Computed values

Compound & Symmetry & Case & Theory & Remark & Result \\
\hline
m-hafnium(IV) oxide & - & In$_{\mathrm{Hf}}$-F$_{\mathrm{O}}$ complex, charge state +1, total spin 1/2, O site with CN = 3 (avg. O–Hf 2.08 Å), point group ≈ C1 & DFT-HSE06 & - & summed spin population Σρ(F) 0.00 electrons; summed spin population Σρ(Hf) -0.03 electrons; summed spin population Σρ(In) 0.00 electrons; summed spin population Σρ(O) 1.03 electrons \\
cubic yttrium sesquioxide & - & Zr$_{\mathrm{Y}}$-F$_{\mathrm{O}}$ complex, charge state +1, total spin 1/2, Y site with CN = 6 (avg. Y–O 2.28 Å), point group ≈ C1 & r²SCAN on HSE06 geometries & - & summed spin population Σρ(F) 0.02 electrons; summed spin population Σρ(O) 0.32 electrons; summed spin population Σρ(Y) 0.20 electrons; summed spin population Σρ(Zr) 0.46 electrons \\
ordered Hf$_{0.5}$Zr$_{0.5}$O$_2$ & Pc & Ti$_{\mathrm{Hf}}$-F$_{\mathrm{O}}$ complex, polar orthorhombic phase, Hf and Zr in alternate (001) planes, charge -1, spin 1, on the O site with 2 Hf and 1 Zr at a mean 2.11 Å, about C1 symmetry & DFT-HSE06 & - & summed spin population Σρ(F) 0.03 electrons; summed spin population Σρ(Hf) 0.02 electrons; summed spin population Σρ(O) 0.22 electrons; summed spin population Σρ(Ti) 1.65 electrons; summed spin population Σρ(Zr) 0.07 electrons \\
elemental silicon & - & F$_{\mathrm{i}}$-Se$_{\mathrm{Si}}$ complex, spin-1/2 center with charge 0, near-Cs symmetry & DFT-HSE06 & probably depends on the cell's size; sensitive to the k-mesh & summed spin population Σρ(F) 0.02 electrons; summed spin population Σρ(Se) 0.03 electrons; summed spin population Σρ(Si) 0.95 electrons \\
monoclinic zirconium(IV) oxide & P2$_1$/c & Mg$_{\mathrm{Zr}}$-F$_{\mathrm{O}}$ complex, charge state 0, total spin 1/2, O site with CN = 3 (avg. O–Zr 2.09 Å), point group ≈ C1 & DD-PBE0 on HSE06 geometries & this charge is never the stable one & summed spin population Σρ(F) 0.00 electrons; summed spin population Σρ(Mg) 0.00 electrons; summed spin population Σρ(O) 1.03 electrons; summed spin population Σρ(Zr) -0.03 electrons \\
beta-Ga2O3 & C2/m & F on O's site next to Li on Ga's site, charge +2, spin 3/2, on the Ga site with 4 O at a mean 1.84 Å and the O site with 4 Ga at a mean 2.01 Å, about Cs symmetry & DFT-HSE06 & the ground state is unsure & summed spin population Σρ(F) 0.00 electrons; summed spin population Σρ(Ga) -0.06 electrons; summed spin population Σρ(Li) -0.01 electrons; summed spin population Σρ(O) 3.06 electrons \\
HfSiO4 & I41/amd & F on O's site next to a vacancy of Hf, charge 0, spin 1/2, about C1 symmetry & r²SCAN on HSE06 geometries & this charge is never the stable one & summed spin population Σρ(F) 0.00 electrons; summed spin population Σρ(Hf) -0.01 electrons; summed spin population Σρ(O) 1.02 electrons; summed spin population Σρ(Si) -0.01 electrons \\